First-principles data

| formula | case | functional | computed direct band gap [eV] |
|---|---|---|---|
| t-sodium thioantimonate(100) surface | 10.6 Å thick film | LDA | 1.986 |